Sc2MnRh3 (10-10) surface (P-3m1, trigonal), 11.5 Å thick layer by HSE06 -> calculated band-gap energy 0.0 eV
Ag2HgSnS4 (Pmn21) by evGW0@r2SCAN -> calculated widest band gap in the vicinity of the Fermi level 0.590 eV, calculated ε(lowest unoccupied) − ε(highest occupied) 0.590 eV [observed: band gap 1.32 eV (wurtzite-stannite)]
CaPt3Cu2 (P6/mmm, hexagonal) by WC -> N(E) within ~0.4 eV of E_F 0.573 states/eV per atom
MoSi2-type Ti2Pd (I4/mmm), Sb substituting for Pd, 1 in 9 by AM05 (remark: doubtful: it includes the strain energy of another functional's geometry) -> energy of substitution 0.6 eV
Rb2CaSn2Se4 (C2/m) by PBEsol -> G_H 11.44 GPa, polycrystalline Young's modulus (Hill) 29.46 GPa, Poisson's ratio ν_H in the Hill approximation 0.287, longitudinal acoustic velocity (polycrystalline average) 2.903 km s⁻¹, polycrystalline transverse sound velocity 1.585 km s⁻¹
La2PdCu3As4 (P-4m2) by HISS -> N(E) within ~0.4 eV of E_F 0.223 states/eV per atom
Hg2ZnSTe2 (11-20) surface (P3m1, trigonal), 4.4 Å thick layer by r2SCAN -> calculated minimum direct energy gap 1.851 eV
Pt3Cu (Cmmm, orthorhombic), neutral Pt monovacancy (next to 4 Cu and 8 Pt), 32-atom supercell, Pt-rich conditions by PBEsol -> energy of formation 1.7 eV
RhNi4Cu4 (100) surface (I4/mmm, tetragonal), 7.6 Å thick layer by r2SCAN -> N(E) within ~0.2 eV of E_F 0.712 states/eV per atom, spin polarization near E_F -60.87 %, largest single-site spin moment (m_max) 0.934 μB
Ge7SiC4 (P3m1, trigonal) by LDA -> N(E) within ~0.4 eV of E_F 0.180 states/eV per atom
IrAu2Zn5 (I4/mmm), (100) surface, 4.0 Å film by SOGGA -> N(E) within ~0.2 eV of E_F 0.331 states/eV per atom
SrMnSi, (100) thin film, approximately 10 Å thick, indexed in the ordered unit cell, with La on the outermost Sr sites by optPBE-vdW (remark: doubtful) -> calculated band-gap energy 0.0 eV
Ti2TeSe6 (C2/m, monoclinic), nanosheet, 2-layer slab by rVV10 -> ionisation energy 5.5 eV
PbVAsO6 (P312, trigonal), neutral O monovacancy, 27-atom supercell by PBEsol -> net spin magnetic moment per cell 2 μB, largest single-site spin moment (m_max) 0.548 μB
In3Ga2As3Sb2 (Imm2, orthorhombic) by PBEsol -> G_H 25.83 GPa, polycrystalline Young's modulus (Hill) 66.66 GPa, Poisson's ratio ν_H in the Hill approximation 0.290, estimated Vickers hardness (empirical correlation) 3.900 GPa, longitudinal acoustic velocity (polycrystalline average) 3.957 km s⁻¹, polycrystalline transverse sound velocity 2.151 km s⁻¹
TiAu2 (I4/mmm, tetragonal) by PBEsol -> net spin magnetic moment per cell 2.569 μB, largest single-site spin moment (m_max) 0.240 μB